| Compound | Symmetry | System | measured | Theory | Remark | Result |
|---|---|---|---|---|---|---|
| one Ir atom on a substrate-free 1T-PtSe2 single layer with an isolated Se vacancy in the upper atomic plane of Se | - | - | - | HSE06+rVV10 on r²SCAN+rVV10 geometries | the same calculation in r2SCAN+rVV10 missed its lab check | E_ads at the most favorable site, referenced to the isolated atom, positive for binding 5.59 eV; most favourable site energy, adatom on the perfect sheet taken as zero -2.20 eV |
| amorphous 4:2:3 indium-gallium-zinc oxide | - | Zn atom (bonded to 4 O at 1.91 to 2.04 Å), non-defective cell, melt-quench realization 5 | - | r²SCAN with semicore states | such values missed their lab check; a learned potential made the glass | ⁶⁷Zn quadrupole coupling C_Q (eQV_zz/h) -18.6 MHz |
| Al-terminated θ-CuAl2(110) with 4.3 Cl atoms per nm², deposited at random and annealed | - | mean of 2 samples, cut with its top layer 1.35 Å above the next (Al) layer, termination variant 1, 163 Å² surface cell | - | r²SCAN | not checked against measurements | k∥-conserving fraction of electron reflection 0.56; fraction of electrons reflected into a different band 0.40 |
| TiN | Fm-3m | type A step edge (close-packed, square-microfaceted) on the nitrogen-terminated (111) face, stepped (112) surface, terraces 6.9 Å across, non-reconstructed one-layer step, edge termination of second-lowest PBEsol formation energy with chemical potentials halfway between their limits, most undercoordinated atom Ti (3 neighbors), depleted in N by 1.3 atoms per repeat length relative to bulk and terraces | - | GGA-PBEsol | such dipoles came out smaller than the few measured ones | step-induced dipole moment μ per edge repeat (μ > 0 lowers the work function) 1.810 D |
| RuSi | Pm-3m | interstitial Cl (Cl_i) diffusion, p(HCl) = p(H2) = 1 bar, assuming a dilute solution and no compound formation | - | PBEsol + harmonic transition-state theory on rescaled r²SCAN geometries and vibrations | not checked against measurements; the small cell strains the interstitial, raising its energy; the small cell strains the saddle, raising its energy | log10 permeability in atoms/(m·s) at 100 °C -117.3; log10 permeability in atoms/(m·s) at 400 °C -57.4; log10 permeability in atoms/(m·s) at 800 °C -29.5 |
| polar Pca2₁ ZrO2 containing Sr on 3.12% of cation sites together with compensating O-site vacancies on 1.56% of O sites | - | epitaxially strained to the (111) plane of the polar phase at +1% biaxial strain, in its own lowest-energy orientation, single Zr31SrO63 SQS | - | r²SCAN+rVV10 | - | mean qB(Sr) 1.59 e; mean qB(Zr) 2.69 e; mean qB(O) -1.35 e |
| thermal ALD of Ni2Si on Ni-terminated δ-Ni2Si(100) (axes b < a < c) from Ni(CH2CHCH2)Cp, then SiH3CH3 | - | doses: 10 Pa for 2 s then 100 Pa for 10 s, with 5 s purges | - | a mean-field microkinetic model on RPBE//rev-vdW-DF2 (worse than guessing on published processes) | this model missed its lab check; growth from the precursor alone may be false; the precursor already loosens a ligand as it lands; the model has no sink for the precursor's carbon, so any that stays limits growth; saturation is unsure, as dense layers rebuild the surface; no growth of Ni2Si, with solid C favoured; that may be false, as this functional puts deposition too far uphill | net number of Ni atoms deposited per unit area per cycle at 200 °C 0.00 atoms/nm²; net number of Si atoms deposited per unit area per cycle at 200 °C 0.00 atoms/nm²; net number of Ni atoms deposited per unit area per cycle at 300 °C 0.00 atoms/nm²; net number of Si atoms deposited per unit area per cycle at 300 °C 0.00 atoms/nm²; net number of Ni atoms deposited per unit area per cycle at 400 °C 0.00 atoms/nm²; net number of Si atoms deposited per unit area per cycle at 400 °C 0.00 atoms/nm² |
| amorphous InGaZnO4 of low density (5.24 g/cm³) | - | O atom (bonded to 1 Ga and 2 Zn; 3.65 Å from the defect) at interstitial H (charge -1; as a hydroxyl; nearest metals Ga at 2.4 Å, Zn at 2.5 Å, Zn at 2.5 Å, In at 2.6 Å and In at 3.1 Å) | - | LAK on r²SCAN geometries | such values missed their lab check; a learned potential made the glass; metals trap two of the electrons, and in HSE06 such forms are almost never as stable as charge +1; includes a lasting rearrangement of the glass | oxygen-17 quadrupolar coupling C_Q 4.79 MHz |
| the gas-phase protolysis HfF4 + HI → HfF3I + HF | - | - | - | PBE0-D3(BJ)//ωB97X-D3(BJ) | the same calculation in ωB97M-V missed its lab check on activation energies; the saddle lies below the separated products | enthalpic barrier at 298 K from infinitely separated reactants along the singlet reaction path 20.5 kJ/mol |
| amorphous Al2O3 with 7.2 OH groups/nm² | - | surface Al atom (bonded to 4 O, and to F of the adsorbate; 1.1 Å below the adsorbate-free surface's top heavy atom) beside reacted HF (split into F (on Al) and H (on O)), adsorbed at an areal density of 0.90/nm² | - | HSE06 ΔSCF on r²SCAN+rVV10 geometries | its lab check passed, but had no case like this; one small patch, and a learned potential made the glass; the surface is metastable, as it has a lower form; its calibration, in a metal, may not carry over; other products may be lower | Al 2p3/2 core ionization energy (relative to the vacuum level of the surface with no adsorbate, calibrated using one experimental peak) 79.98 eV |
| amorphous-phase In2O3 | - | O atom (bonded to 3 In; 3.32 Å from the defect) at an O vacancy holding one H (charge -1; as H on metal; the missing O was bonded to 3 In; nearest metals In at 1.4 Å, In at 1.9 Å, In at 2.3 Å, In at 3.1 Å and In at 3.8 Å) | - | HSE06 on r²SCAN geometries | such values missed their lab check; a learned potential made the glass; metals trap two of the electrons, and in HSE06 such forms are almost never as stable as charge +1 | oxygen-17 quadrupolar coupling C_Q 4.61 MHz |
| Co(0001) at full monolayer H* coverage on fcc sites | - | reaction SiMe3(NMe2) → SiMe3* + NMe2* (with further changes of bonds; SiMe3(NMe2) = (dimethylamino)trimethylsilane), 0.84 nm² periodic slab, gas held at 10 Pa | - | transition-state theory on optB88-vdW//r²SCAN+rVV10 | r2SCAN+rVV10 missed its lab check on sticking probabilities; a product has no bond to the surface, and might desorb; another reaction may be faster; other bonds change too; the product can fall back, so it assumes a further step that takes 1 s; with estimated vibrations | log10 of the net turnover frequency in s⁻¹ at 150 °C, neglecting competing reactions -27.3; log10 of the net turnover frequency in s⁻¹ at 250 °C, neglecting competing reactions -24.6; log10 of the net turnover frequency in s⁻¹ at 350 °C, neglecting competing reactions -22.8; log10 of the net turnover frequency in s⁻¹ at 450 °C, neglecting competing reactions -21.4 |
| WAl5 | P6_322 | - | - | r²SCAN | not checked against measurements | (ρ₀λ)_a, constant mean free path 22.9 ×10⁻¹⁶ Ω m²; ρ₀λ product along c (constant mean free path approximation) 29.1 ×10⁻¹⁶ Ω m²; orientation-averaged ρ₀λ figure of merit in the constant-mean-free-path approximation 24.6 ×10⁻¹⁶ Ω m² |
| AlCu | C2/m | vacancies created by randomly removing Cu atoms, 3.0 defects per 100 lattice sites, i.e. 6% of the Cu sublattice | - | GGA-PBEsol | - | typical dNN(Cu–Cu) 2.53 Å; typical nearest-neighbor distance from Cu to Al 2.47 Å; typical dNN(Al–Al) 2.84 Å |
| antipolar o-ZrO2 (Pbca) doped with 3.12 cat.% Sc and with F on 1.56% of the anion sites | - | zero stress, one Zr31ScO63F special quasirandom structure (SQS) | - | r²SCAN+rVV10 | not checked against measurements | shortest cell edge in the pseudocubic setting 5.031 Å; second-longest pseudocubic lattice parameter 5.086 Å; long-axis lattice parameter of the pseudocubic cell 5.258 Å |
| fluorinated rutile SnO2(110) surface with F coverage of 9.3 nm⁻² | - | reaction Sn(acac)2* + F* + Sn(acac)2(g) → Sn(acac)3* + SnF(acac)(g) at a top Sn atom (originally bonded to 5 O and 1 F), 1.29 nm² slab cell | - | RPBE//r²SCAN+rVV10 | not checked against measurements; a state may be metastable; crowded by its periodic images; sensitive to the slab's thickness | reaction energy of ligand uptake 0.05 eV |
| N dopant at the O site of amorphous In-Zn-O with cation ratio In:Zn = 5:1 | - | charge -1, as a nitride ion, with N bonded to Zn at 1.88 Å, Zn at 1.97 Å, In at 2.05 Å, In at 2.35 Å | - | r²SCAN | a learned potential made the glass; in a larger cell the conduction band may take its electrons | highest harmonic frequency from a partial Hessian of the defect atoms only 693 1/cm; Bader effective charge of that N -1.48 e |
| SiO2 (amorphous, Si:OH = 6:1, model formula Si36O75H6) | - | reaction Si-O + HCl → Si-Cl + H-O of one molecule with one Si-O bond, a single 1.61 Å bond, picked for its low product energy, between the attacked Si (bound to 4 O) and the leaving O (bound to 2 Si, bond angle 141°) | - | rev-vdW-DF2 on r²SCAN+rVV10 geometries | barely checked against measurements; the glass is a bond-switching model; probably about 0.2 eV too low, to judge by coupled cluster on molecules | ETS (vs. free gas + empty glass) 1.09 eV; activation energy relative to the molecule's lowest-energy state next to the bond 1.21 eV |
| the aqueous cleavage of the Si-O bond of SiF3-OH by water | - | 3 further explicit waters, in pure water, associative path | - | ωB97M-V/C-PCM//B3LYP-D4 | this method missed its lab check; in ωB97M-V/SMD it lies below a neighboring minimum, so is no barrier from that side | Gibbs free energy change from the isolated reactants to the second transition state (hydrogen transfer) at 25 °C 14.1 kJ/mol |
| reaction Al(CH3CH(CH2)CH3)2* + TiCpCl3* → Al(CH3CH(CH2)CH3)2Cl* + TiCpCl2* on Al-terminated Al3Ti(110) | - | - | - | RPBE//rev-vdW-DF2 | the program warned about an electronic state; a lower minimum lies just before the saddle | activation energy Ea (reference: reactants adsorbed separately) 0.53 eV |
| WSi2 | I4/mmm | (112) slab, outer planes as cut: Si/W/Si/Si at depths of 0.0/0.7/1.3/2.0 Å, axes: 3.2 × 3.2 × 7.9 Å | WSi2 (I4/mmm): work function = 4.62 eV | optB88-vdW//rev-vdW-DF2 | not checked against measurements | WF 4.91 eV |
| gas-phase reaction Hf(NiPr2)4 → Hf(NHiPr)(NiPr2)3 + propene | - | - | - | PBE0-D3(BJ) | not checked against measurements | ΔH‡ (298 K), one step 267.2 kJ/mol; single-step entropy of activation, ΔS‡, at 298 K and 1 bar -11 J/(mol K) |
| the gas-phase ligand exchange Ga(CH3)3 + SiH3N(CH3)2 → Ga(N(CH3)2)(CH3)2 + SiH3CH3 | - | - | - | r²SCAN-D4//ωB97X-D3(BJ) | not checked against measurements | enthalpic barrier at 298 K from infinitely separated reactants along the singlet reaction path 41.2 kJ/mol |
| *CH3CCHC → *CH2CCHC + *H on the Co/Si-terminated CoSi2(110) facet | - | - | - | rev-vdW-DF2 | - | TS C···H distance (bond cleavage) 1.65 Å; magnitude of the imaginary frequency at the transition state in the rigid-slab approximation 823 1/cm; net adsorbate charge at the transition state from Bader analysis -1.82 e; zero-point energy correction to the forward activation energy -0.13 eV |